| Crystal | Symmetry | Theory | Remark | Result |
|---|---|---|---|---|
| hexagonal YZn3As3 | P63/mmc | r²SCAN | - | hole mass (harmonic mean over directions) 0.208 m_e |
| cubic Ba2CrNbO6 | Fm-3m | r²SCAN | not the ground state; doubtful | hole mass (harmonic mean over directions) 2.909 m_e |
| orthorhombic FrK4Br5 | Immm | r²SCAN | doubtful | hole mass (harmonic mean over directions) 1.050 m_e |
| monoclinic ordered ZrS1.25Se0.75 | Pm | rVV10 | - | hole mass (harmonic mean over directions) 0.420 m_e; shear modulus (Hill average) 22.92 GPa; Young's modulus (Hill average) 56.86 GPa; Poisson's ratio (Hill average) 0.241 |
| Cs4AuHCl2 | P2/m | GGA-PBEsol | doubtful | hole mass (harmonic mean over directions) 3.401 m_e |
| rhombohedral BiAlSb2S6 | R3m | DFT-LDA | doubtful: the gap is so narrow that the bands may be inverted | hole mass (harmonic mean over directions) 0.246 m_e |
| wolframite-type GaNbO4 | - | r²SCAN | doubtful | hole mass (harmonic mean over directions) 2.130 m_e |
| rhombohedral CdZn4SeTe4 | R3m | GGA-PBEsol | - | hole mass (harmonic mean over directions) 0.202 m_e; shear modulus (Hill average) 21.49 GPa; Young's modulus (Hill average) 56.33 GPa; elastic constant C11 81.53 GPa; elastic constant C12 33.91 GPa |
| Cs3AuI2 | I4/mmm | GGA-PBEsol | - | hole mass (harmonic mean over directions) 1.122 m_e; shear modulus (Hill average) 4.44 GPa; Young's modulus (Hill average) 11.56 GPa; elastic constant C11 15.60 GPa; elastic constant C12 11.54 GPa |
| orthorhombic ordered Mg0.75Cd0.25O | Cmmm | GGA-PBEsol | doubtful | hole mass (harmonic mean over directions) 1.351 m_e |
| RbTlI2O6 | Pm | r²SCAN | - | hole mass (harmonic mean over directions) 0.885 m_e |
| cubic Pb2AlNbO6 | Fm-3m | DFT-LDA | - | hole mass (harmonic mean over directions) 0.422 m_e |